compound	space group	theory	result
Sc2MgBi	P4/mmm	r²SCAN	mean Bader basin volume (Sc) 16.3 Å³; mean Bader basin volume (Mg) 22.6 Å³; mean Bader basin volume (Bi) 39.9 Å³
Au9Ag2Ba	R-3m	r²SCAN	mean Bader basin volume (Ba) 23.7 Å³; mean Bader basin volume (Ag) 20.0 Å³; mean Bader basin volume (Au) 20.3 Å³
Bi5Sb3	Cm	r²SCAN+rVV10	mean Bader basin volume (Bi) 33.4 Å³; mean Bader basin volume (Sb) 34.7 Å³
Ti2ZrScP2	I4mm	r²SCAN	mean Bader basin volume (Sc) 11.2 Å³; mean Bader basin volume (Zr) 16.2 Å³; mean Bader basin volume (Ti) 12.5 Å³; mean Bader basin volume (P) 23.4 Å³
CsNiPO4·6H2O	F-43m	r²SCAN+U	mean Bader basin volume (Cs) 40.4 Å³; mean Bader basin volume (Ni) 8.8 Å³; mean Bader basin volume (H) 1.5 Å³; mean Bader basin volume (P) 2.8 Å³; mean Bader basin volume (O) 17.1 Å³
ZnIr2Mg2	Immm	r²SCAN	mean Bader basin volume (Mg) 6.0 Å³; mean Bader basin volume (Ir) 28.9 Å³; mean Bader basin volume (Zn) 14.7 Å³
BiTi4Sb	I4mm	r²SCAN	mean Bader basin volume (Ti) 13.9 Å³; mean Bader basin volume (Bi) 32.6 Å³; mean Bader basin volume (Sb) 31.4 Å³
RhNiY4	C2/c	r²SCAN	mean Bader basin volume (Y) 20.9 Å³; mean Bader basin volume (Ni) 27.8 Å³; mean Bader basin volume (Rh) 38.3 Å³
Mg14ZrSn	P-6m2	r²SCAN	mean Bader basin volume (Mg) 16.2 Å³; mean Bader basin volume (Zr) 75.8 Å³; mean Bader basin volume (Sn) 53.5 Å³
Cu5Ni6Mn	P2/m	r²SCAN	mean Bader basin volume (Mn) 10.2 Å³; mean Bader basin volume (Ni) 11.3 Å³; mean Bader basin volume (Cu) 11.0 Å³
Hf3Si	Pm-3m	r²SCAN	mean Bader basin volume (Hf) 17.6 Å³; mean Bader basin volume (Si) 24.1 Å³
CuBiKBr5	C2/c	r²SCAN+rVV10	mean Bader basin volume (K) 23.1 Å³; mean Bader basin volume (Bi) 22.5 Å³; mean Bader basin volume (Cu) 15.8 Å³; mean Bader basin volume (Br) 39.4 Å³
Sr2H3I	P-3m1	r²SCAN	mean Bader basin volume (Sr) 18.9 Å³; mean Bader basin volume (H) 12.0 Å³; mean Bader basin volume (I) 45.5 Å³
ZrCl3	C2/m	r²SCAN+rVV10	mean Bader basin volume (Zr) 13.5 Å³; mean Bader basin volume (Cl) 29.3 Å³
Al5Ag4	P-1	r²SCAN	mean Bader basin volume (Ag) 20.0 Å³; mean Bader basin volume (Al) 13.5 Å³
Sn2Rh2Ca	I4/mmm	r²SCAN	mean Bader basin volume (Ca) 15.0 Å³; mean Bader basin volume (Rh) 22.3 Å³; mean Bader basin volume (Sn) 24.4 Å³
Sr3Ni3Si7	Amm2	r²SCAN	mean Bader basin volume (Sr) 16.9 Å³; mean Bader basin volume (Ni) 15.7 Å³; mean Bader basin volume (Si) 19.0 Å³
KCaTmBr6	P-31c	r²SCAN+rVV10	mean Bader basin volume (K) 22.2 Å³; mean Bader basin volume (Ca) 13.7 Å³; mean Bader basin volume (Tm) 14.6 Å³; mean Bader basin volume (Br) 42.7 Å³
Ga2Ta3Hf	Fmm2	r²SCAN	mean Bader basin volume (Hf) 14.7 Å³; mean Bader basin volume (Ta) 18.3 Å³; mean Bader basin volume (Ga) 17.1 Å³
EuKGeS4	P21	r²SCAN+rVV10	mean Bader basin volume (K) 21.6 Å³; mean Bader basin volume (Eu) 18.0 Å³; mean Bader basin volume (Ge) 12.2 Å³; mean Bader basin volume (S) 31.8 Å³
Sn3Rh4Si	Pm	r²SCAN	mean Bader basin volume (Rh) 18.6 Å³; mean Bader basin volume (Sn) 17.9 Å³; mean Bader basin volume (Si) 12.9 Å³
rock-salt RbF	Fm-3m	r²SCAN	mean Bader basin volume (Rb) 26.4 Å³; mean Bader basin volume (F) 18.3 Å³
Mn2InO5	Pbam	r²SCAN+U	mean Bader basin volume (Mn) 7.5 Å³; mean Bader basin volume (In) 11.9 Å³; mean Bader basin volume (O) 11.8 Å³
paramontroseite vanadium dioxide	-	r²SCAN+U	mean Bader basin volume (V) 7.0 Å³; mean Bader basin volume (O) 12.6 Å³
Ag3ScLa4	Pmmm	r²SCAN	mean Bader basin volume (La) 27.1 Å³; mean Bader basin volume (Sc) 24.7 Å³; mean Bader basin volume (Ag) 31.5 Å³
PrTl	Pm-3m	r²SCAN	mean Bader basin volume (Pr) 24.8 Å³; mean Bader basin volume (Tl) 35.3 Å³
corkite (PbFe3PO14SH6)	-	r²SCAN+U	mean Bader basin volume (Pb) 19.9 Å³; mean Bader basin volume (Fe) 7.5 Å³; mean Bader basin volume (H) 1.7 Å³; mean Bader basin volume (P) 2.8 Å³; mean Bader basin volume (S) 3.5 Å³; mean Bader basin volume (O) 14.3 Å³
Ag2La8C	C2/m	r²SCAN	mean Bader basin volume (La) 32.6 Å³; mean Bader basin volume (Ag) 35.1 Å³; mean Bader basin volume (C) 18.9 Å³
Al3Au6La	P1	r²SCAN	mean Bader basin volume (La) 22.0 Å³; mean Bader basin volume (Au) 25.2 Å³; mean Bader basin volume (Al) 7.5 Å³
Sn2PaNiS5	Cmc21	r²SCAN+rVV10	mean Bader basin volume (Ni) 12.6 Å³; mean Bader basin volume (Pa) 18.8 Å³; mean Bader basin volume (Sn) 23.7 Å³; mean Bader basin volume (S) 26.6 Å³
Al9NiLa	P63/mmc	r²SCAN	mean Bader basin volume (La) 23.7 Å³; mean Bader basin volume (Ni) 29.5 Å³; mean Bader basin volume (Al) 15.6 Å³
Pd9Mn2Sc	P4/mmm	r²SCAN	mean Bader basin volume (Sc) 9.8 Å³; mean Bader basin volume (Mn) 10.9 Å³; mean Bader basin volume (Pd) 16.7 Å³